compound & symmetry & system & theory & remark & result \\
\hline
Pd3AuZn4 & P4/mmm & (110) surface, 6.1 Å film & PBEsol & - & surface formation energy 1.40 J/m² \\
Ge₄S₂Se₃Sn & R3m, No. 160 & - & r²SCAN-L & doubtful: the gap is so narrow that the bands may be inverted & direction-averaged hole mass mh (harmonic mean) 0.206 m₀ \\
K2Li2RhO4 & C2/m & - & optB86b-vdW & - & largest on-site spin moment 0.586 μB \\
Co₃Ni & Pmmn, No. 59 & - & optB88-vdW & - & computed band gap 0.00 eV \\